Calculated properties

A (010) slab of SnPt$_2$SrAs (space group P2$_1$/m) (d$_{slab}$ = 8.9 Å) was studied in rMS-RPBEl, where its E$_{surf}$ equals 0.66 J/m2.
Within MS0, a (110) slab of CdSr$_2$Sb$_2$ (space group Cmc2$_1$) (d$_{slab}$ = 9.1 Å) is found to have an ionization potential (IP) of 3.16 eV.
Within optPBE-vdW, Zn$_4$Ag$_3$Pt (space group P4/mmm) (remark: doubtful: it includes the strain energy of another functional's geometry) is found to have a formation energy of -0.14 eV per atom.
Within PBEsol, Pd$_7$SiAl$_8$ (space group Fd-3m) (dopants far apart) is found to have a density of states within about 0.4 eV of the Fermi energy of 0.275 states/eV per atom.
Fe-site Mg (Mg$_{\mathrm{Fe}}$) in L12 Fe$_3$Ge (substitution level 1/24) was studied in r2SCAN (remark: doubtful: it includes the strain energy of another functional's geometry), where its energy of substitution equals 0.93 eV.
A neutral vacancy on the Hg sublattice (V$_{\mathrm{Hg}}$) in Al$_2$HgPo$_4$ (space group I-4) (35-atom supercell, referenced to the pure elements) was studied in r2SCAN+D3(BJ) (remark: doubtful: it includes the strain energy of another functional's geometry), where its E$_f$ equals 1.29 eV.
Within PET-OMat-S (machine-learned potential), Ni$_2$CoMo (space group I4/mmm) is found to have a bulk modulus K of 227 GPa.
Within PBEsol, a (111) slab of Ga$_6$NiLa$_2$ (space group Fm-3m) (d$_{slab}$ = 5.1 Å) is found to have a density of states within about 0.2 eV of the Fermi energy of 0.771 states/eV per atom.
C-site B (B$_{\mathrm{C}}$) (site 2 of 4) in TiSi$_6$C$_7$ (space group Imm2) (with 7.14% boron) was studied in r2SCAN, where its cell parameter a equals 3.108 Å, its lattice parameter b equals 22.07 Å, its lattice constant c equals 4.449 Å, its mean dopant–neighbour distance over the 4 closest atoms equals 1.972 Å and its lattice volume change on a per-atom basis equals 1.697 %.
ZnAg$_6$Ca$_2$ (space group P-3m1) was studied in PET-MAD-S 1.6 (machine-learned potential), where its volume equals 20.6 Å³/atom.
HgCdZnS$_3$ (space group Cc) was studied in M08-HX, where its calculated energy band gap equals 4.21 eV.
Within r2SCAN, Rh$_6$MnTa (space group P4/mmm) is found to have a formation energy of -0.43 eV per atom.
A (100) slab of IrCs$_2$Cl$_4$Br$_2$ (space group I4/mmm) (d$_{slab}$ = 11.1 Å) was studied in LDA, where its work function φ equals 6.15 eV.
Within r2SCAN, Rb-site Cs (Cs$_{\mathrm{Rb}}$) in AuKRbSb (space group P2$_1$/m) (substitution level 1/8) is found to have an energy of substitution of -0.04 eV.
Within PBEsol, a Ti dopant on a U site (Ti_U) in UCaLiF₈ (space group I4̄, #82) (1 in every 4 substituted) (remark: doubtful) is found to have an energy of substitution of 2.42 eV.
Within r2SCAN+D3(BJ), the (100) surface of Sc2Cu2Zn3 (space group C2/m) (4.2 Å film) is found to have an E$_{surf}$ of 1.71 J/m2.
Within r2SCAN+D3(BJ), a (110) slab of Zn$_3$NbTi$_2$ (space group P4/mmm) (d$_{slab}$ = 6.0 Å) is found to have a calculated energy band gap of 0.00 eV.
Within r2SCAN, a (11-20) slab of NbTaC (space group P3m1) (d$_{slab}$ = 7.8 Å) is found to have a mean nearest-neighbour distance of 2.119 Å, a distance between the top and bottom atomic planes of the slab of 6.130 Å and a shortest interatomic distance d$_{min}$ of 2.084 Å.
Sn-site Rh (Rh$_{\mathrm{Sn}}$) in kesterite-type CZTS (substitution level 1/4) was studied in PBEsol+SOC (remark: doubtful), where its net magnetic moment of the simulation cell (spin only) equals 0.970 Bohr magnetons and its largest single-site spin moment (m$_{max}$) equals 0.448 Bohr magnetons.
Within PET-OMAD-S (machine-learned potential), Ge2Si7C (space group R3m) is found to have a volume of 18.4 Å³/atom.
Au$_4$Si (space group C222$_1$) was studied in HSE06, where its density of states within about 0.4 eV of the Fermi energy equals 0.111 states/eV per atom.
In2Te5 (space group C2/m) was studied in HSE06+D3(BJ), where its calculated maximum gap around the Fermi energy equals 1.118 eV and its calculated gap between the highest occupied and lowest unoccupied levels equals 1.118 eV.
TaW2Mo4 (space group I4mm) was studied in HSE06, where its density of states within about 0.4 eV of the Fermi energy equals 0.333 states/eV per atom.
Within HSE06, the (110) surface of PtNi2CuAl4 (space group P4mm) (4.1 Å film) is found to have a density of states within about 0.2 eV of the Fermi energy of 0.255 states/eV per atom.